Calculated properties

We ran PBEsol+DMFT on the tetragonal BaCoSi (100) surface [#129] (3.9 Å film) and found that its largest persistent d-electron local moment in the paramagnet is 0.093 μ_B, its largest instantaneous d-electron local moment is 1.320 μ_B and its quasiparticle mass enhancement is 1.108.